Calculated properties

At the GGA-PBE level, CrB-type VB in Cmcm (biaxially strained by -0.75% in the (001) plane) shows an electronic density of states near the Fermi level (within about 0.2 eV) of 0.299 states/eV per atom, a ⟨vF⟩ of 3.914 10⁵ m/s, an energy relative to the unstrained structure of 2.120 meV atom⁻¹ and an avg. in-plane stress (+ = tension) of -5.045 GPa.
According to revPBE, trigonal Al2In4N5P in P3m1 (cell parameters taken from Ga4Al2N5P) has an electronic density of states near the Fermi level (within about 0.4 eV) of 0.035 states/eV per atom.
At the PBE+D2 level, YAlO3 in R32 (-2% biaxial strain in the (0001) plane) shows a calculated band gap Eg of 4.58 eV.
At the PET-OMAD-S (machine-learned potential) level, hexagonal GaAg2BSi2 in P-6m2 shows an E_f of 0.58 eV/atom.
At the r²SCAN+D3(BJ) level, orthorhombic ordered Mg0.5Zn0.5O in Pmc2_1 shows a volume per atom of 11.7 Å³/atom.
According to LDA, tetragonal CdLi2SiSe4 in I-4 ((001) plane strained biaxially by +2.4%, remaining dimensions unchanged) has an effective mass of electrons of 0.23 mₑ.
At the LDA level, cubic ordered Ti0.5Hf0.5O2 in F-43m (biaxially strained by -0.5% in the (001) plane) shows an energy relative to the unstrained structure of 0.237 meV atom⁻¹ and an avg. in-plane stress (+ = tension) of -0.290 GPa.
According to vdW-DF2, cubic InTl2LiF6 in Fm-3m (+1% [001] uniaxial strain) has a volume per atom of 16.3 Å³/atom.
According to GGA-PBE, a sheet of InBi2SbTe6 (+0.5% in-plane biaxial strain) (remark: doubtful) has an ionisation energy of 5.18 eV.
At the r²SCAN level, hexagonal CrW2N3 in P-6m2 (remark: not the ground state) shows a calculated band gap Eg of 0.00 eV.
At the r²SCAN level, chalcopyrite AgGaS2 in I-42d (at 4 GPa) shows an average ε∞ of 6.454 and a n_avg (long-wavelength limit, mean over directions) of 2.540. As measured, AgGaS2 (chalcopyrite, I-42d) at ambient pressure has an electronic permittivity of 5.7 and a refractive index of 2.32.
At the PET-OMat-S (machine-learned potential) level, trigonal Ti2CdSiO6 in P-3m1 (remark: without LO-TO splitting) shows an ω_max(Γ) of 745 1/cm.
At the GGA-PBEsol level, rhombohedral ordered In0.5Al0.5As0.5Sb0.5 in R3m (cell parameters taken from GaAlAsSb) shows a calculated band gap Eg of 0.00 eV.
At the GGA-PBE level, orthorhombic Cd3PSb in Pmm2 shows an E_f of 0.06 eV/atom.
According to PBE+D3(BJ), rhombohedral ordered Mg0.2Cd0.4Zn0.4S in R3m has a calculated band gap Eg of 1.42 eV.
At the PET-OMat-S (machine-learned potential) level, rhombohedral Ti4HfC2N3 in R3m (biaxially strained by -1% in the (0001) plane) shows an energy relative to the unstrained structure of 3.355 meV atom⁻¹ and an avg. in-plane stress (+ = tension) of -5.266 GPa.
At the GGA-PBEsol level, rhombohedral ScY3O6 in R3 (biaxially strained by -0.5% in the (10-10) plane) (remark: doubtful) shows a direction-averaged hole mass mh (harmonic mean) of 2.916 mₑ.
According to PBE+D3(BJ), orthorhombic Ga4N3P in Imm2 has a density of 5.364 g cm⁻³, a mean NN distance of 1.969 Å, an a-axis lattice constant of 3.482 Å, a length of lattice vector b of 10.23 Å, a unit-cell parameter c of 6.118 Å and an average first-shell bond length around the Ga site of 1.987 Å.
According to LDA, monoclinic NiCo2FeB2 in Cm has a magnetic moment per atom of 0.54 Bohr magnetons per atom.
At the GGA-PBE level, a sheet of GaBiSeTe2 shows a mean NN distance of 2.637 Å, a thickness t measured between outermost atomic centres of 8.805 Å, an a-axis lattice constant of 4.290 Å, a length of lattice vector b of 7.009 Å and an average nearest-neighbor distance at the 6-coordinate Ga site of 3.023 Å.
At the revPBE level, hexagonal WTiGe in P-62m (biaxially strained by -0.5% in the (11-20) plane) shows an electronic density of states near the Fermi level (within about 0.2 eV) of 0.845 states/eV per atom.
According to GGA-PBEsol, orthorhombic NiPtGeSi in Pmc2_1 (+1% [001] uniaxial strain) has a volume per atom of 14.1 Å³/atom.
At the r²SCAN level, Zn2SSe in Cm shows a direction-averaged hole mass mh (harmonic mean) of 0.406 mₑ.
According to rev-vdW-DF2, Hf2ZrNbS8 in P-3m1 has an electronic density of states near the Fermi level (within about 0.4 eV) of 0.221 states/eV per atom.
According to MACE-MPA-0 (machine-learned potential), PbRu2HfO6 in P4/mmm has a c11 of 292.5 GPa, a c12 of 112.4 GPa, a c13 of 158.2 GPa, a c33 of 290.1 GPa and a c44 of -6.87 GPa.
At the MACE-MPA-0 (machine-learned potential) level, orthorhombic ordered Sn0.25Ge0.5Si0.25O2 in Immm shows a B0 of 211 GPa.
At the LDA level, Mg3Zn5O8 in Cm shows a direction-averaged hole mass mh (harmonic mean) of 0.670 mₑ.
According to GGA-PBE, rutile SnO2 (biaxially strained by +1.2% in the (110) plane) has an energy relative to the unstrained structure of 4.762 meV atom⁻¹ and an avg. in-plane stress (+ = tension) of 5.256 GPa.
At the PET-OMat-S (machine-learned potential) level, tetragonal Al6CoRhRu4 in P4mm shows a volume per atom of 13.2 Å³/atom.
At the PET-OMAD-S+D3(BJ) (machine-learned potential) level, monoclinic AlGaInAs3 in Cm shows a volume per atom of 23.7 Å³/atom.
At the GGA-PBEsol level, monoclinic InSc2Y3N6 in Cm shows an a-axis lattice constant of 17.14 Å, a length of lattice vector b of 3.332 Å, a unit-cell parameter c of 5.789 Å, a density of 5.920 g cm⁻³, a mean NN distance of 2.304 Å and an angle between the a and c axes of the conventional cell of 109.5 deg.
At the PBE+U level, monoclinic FeAgPO4 in P2_1/c shows a volume per atom of 15.1 Å³/atom.